First-principles data

[r2SCAN meta-GGA] K2TlF3 (space group C2/m): electron effective mass at 2° from the a axis = 0.67 m_e, electron effective mass along b = 0.71 m_e, electron effective mass me* at 2° from the (001) normal = 4.0 m_e
[r2SCAN meta-GGA] RbK₂AuO₂ (space group No. 58): electron effective mass along c = 0.54 m_e, me*[100] = 1.1 m_e, electron effective mass along b = 4.0 m_e
[r2SCAN meta-GGA] strontium gallate (SrGa₂O₄) (space group No. 14): me* at 3° from the (100) plane normal = 0.41 m_e, effective mass of electrons in the plane perpendicular to that direction = 0.37 m_e
[r²SCAN+rVV10] C18H6Mn3O12 (space group P21/c): me* at 2° from the (100) plane normal = 4.4 m_e, electron effective mass in a direction tilted 2 degrees from the c axis = 7.9 m_e, electron effective mass along b = 29 m_e
[r²SCAN+rVV10] TlZnSbCl₆ (space group No. 149): electron eff. mass (ab plane) = 1.2 m_e, electron effective mass along c = 1.0 m_e
[r2SCAN meta-GGA] NaNbS₆ (space group No. 9): electron effective mass in a direction tilted 3 degrees from the c axis = 2.6 m_e, me* at 3° from the (100) plane normal = 5.8 m_e, electron effective mass along b = 6.8 m_e
[r2SCAN meta-GGA] K₃SrPu₂O₉ (space group No. 8): electron effective mass along b = 3.1 m_e, me*[100] = 5.5 m_e
[r2SCAN meta-GGA] Na4Pm3SmS8 (space group R-3m): electron eff. mass (ab plane) = 0.52 m_e, electron effective mass along c = 0.72 m_e
[r²SCAN+rVV10] CuIn₃Se₅ (space group No. 1): electron effective mass at 7° from [1−1−1] = 0.13 m_e, effective mass of electrons in the plane perpendicular to that direction = 0.11 m_e
[r2SCAN meta-GGA] Mg2Zn2As3 (space group C2/m): me* at 7° from the (100) plane normal = 0.11 m_e, electron effective mass along b = 0.28 m_e, electron effective mass in a direction tilted 7 degrees from the c axis = 1.1 m_e
[r²SCAN+U+rVV10] CaCo₂Mn₄O₁₂ (space group No. 1): me* at 17° from the (100) plane normal = 1.7 m_e, me* at 13° from b = 1.9 m_e, electron effective mass at 9° from [1−11] = 4.2 m_e
[r2SCAN meta-GGA] TlBeCrS₃ (space group No. 63): electron effective mass along c = 0.40 m_e, me*[100] = 5.5 m_e, electron effective mass along b = 19 m_e
[r2SCAN meta-GGA] LiSrSbS₃ (space group No. 14): me* at 5° from the (100) plane normal = 0.21 m_e, electron effective mass in a direction tilted 5 degrees from the c axis = 0.85 m_e, electron effective mass along b = 0.92 m_e
[r2SCAN meta-GGA] magnesium boron nitride (Mg₃BN₃) (space group No. 176): electron eff. mass (ab plane) = 0.31 m_e, electron effective mass along c = 0.40 m_e
[r²SCAN+rVV10] KSrPrBr₆ (space group No. 163): electron eff. mass (ab plane) = 3.0 m_e, electron effective mass along c = 11 m_e
[r²SCAN+rVV10] Ba2TmInSe5 (space group Cmc21): me*[100] = 0.18 m_e, electron effective mass along c = 0.29 m_e, electron effective mass along b = 0.52 m_e
[r²SCAN+rVV10] KMgAlBr₆ (space group No. 163): electron eff. mass (ab plane) = 0.52 m_e, electron effective mass along c = 0.60 m_e
[r²SCAN+U] Fe8SiO12 (space group P21/m): electron effective mass along b = 8.2 m_e
[r2SCAN meta-GGA] Cs₂PdNp₃O₁₂ (space group No. 166): electron eff. mass (ab plane) = 9.5 m_e, electron effective mass along c = 3.7 m_e
[r²SCAN+U] chromium antimonate (CrSbO₄) (space group No. 119): electron eff. mass (ab plane) = 0.48 m_e, electron effective mass along c = 6.7 m_e
[r²SCAN+rVV10] C₁₃H₉AuCl₃N (space group No. 2): me*[100] = 0.46 m_e, electron effective mass at 18° from [1−1−1] = 4.3 m_e, electron effective mass at 10° from [01−1] = 34 m_e
[r²SCAN+U] LiTb₂FeO₆ (space group No. 148): electron eff. mass (ab plane) = 5.8 m_e, electron effective mass along c = 2.0 m_e
[r2SCAN meta-GGA] Ba₂SrO₃ (space group No. 71): me*[100] = 0.39 m_e, electron effective mass along c = 0.45 m_e, electron effective mass along b = 1.0 m_e
[r2SCAN meta-GGA] SrZnF4 (space group Cmc21): electron effective mass along c = 0.54 m_e, me*[100] = 0.54 m_e, electron effective mass along b = 0.57 m_e